Calculated properties

Formula	Symmetry	Method	Average distance d_avg from Ga to the 8 nearest atoms [Å]
Cr3Co6In2Ga	Immm	r2SCAN	2.456